Computed values

2H-AgGaO2 (#194), tin atom occupying a gallium lattice site, 12.5% Sn-doped; GGA-PBEsol; unit cell dimension a: 3.020 Å; unit-cell edge length c: 12.52 Å; average distance from the dopant site to its 6 nearest neighbors: 2.080 Å; change in average atomic volume: 3.638 %
L-SbOF, selenium atom occupying a fluorine lattice site, substitution level 1/8; PBE+D3(BJ); M_tot per cell: 1 μB; maximum spin magnetic moment on a single atom: 0.383 μB
Mg3Zn2O5 (#12), (100)-oriented surface, 17.3 Å slab; PBE+U (remark: doubtful: it includes the strain energy of another functional's geometry); γ_surf: 2.55 J m-2
Sc3InN4 (#166), (11-20)-oriented surface, 6.5 Å slab; GGA-PBE; CBM depth below vacuum: 3.03 eV
rhombohedral Bi2Te3 (R-3m); PBE+D3(BJ) (remark: doubtful: the gap is so narrow that the bands may be inverted); CBM effective mass: 0.08 m₀ [measured: electron mass = 0.58 m_e (tetradymite, density-of-states)]
Heusler TiCo2Sn, (110)-oriented surface, 4.3 Å slab; DFT-LDA; total magnetic moment per atom: 0.00 μB per atom
IrRh2Sn (#139), (100)-oriented surface, 4.0 Å slab; r²SCAN (remark: doubtful: it includes the strain energy of another functional's geometry); γ_surf: 1.72 J m-2
HfSi (#194), (10-10)-oriented surface, 9.7 Å slab; GGA-PBE; D(E) averaged from about 0.2 eV below to about 0.2 eV above EF: 0.320 states/eV per atom
Ni4GeSi (Pmn21); r²SCAN; D(E) averaged from about 0.4 eV below to about 0.4 eV above EF: 0.416 states/eV per atom
CuO (#131), (101)-oriented surface, 5.1 Å slab; GGA-PBE; γ_surf: 0.49 J m-2
Zn6S3SeTe2 (#25); GGA-PBEsol; unit cell dimension a: 4.007 Å; lattice parameter b: 4.007 Å; unit-cell edge length c: 16.82 Å
Zr2ScN3 (Immm); r²SCAN (remark: doubtful: it includes the strain energy of another functional's geometry); formation energy from the elements: -2.10 eV/atom
Sr3CaPd4In2 (#1); SevenNet-0 (machine-learned potential); cell volume per atom: 25.7 Å³ per atom
AgAl6 (#12), neutral silver-on-aluminum antisite (next to 2 Ag and 10 Al), 28-atom host supercell; GGA-PBEsol; mean outward relaxation of the nearest neighbours around the defect: 0.002 Å; maximum change in position of a host atom: 0.041 Å
ThB2C (#166), phosphorus atom occupying a boron lattice site, substitution level 1/12; r²SCAN; D(E) averaged from about 0.4 eV below to about 0.4 eV above EF: 0.308 states/eV per atom
IrCu (P-6m2), (11-20) surface, 8.0 Å film; GGA-PBE (remark: doubtful: it includes the strain energy of another functional's geometry); γ_surf: 2.13 J m-2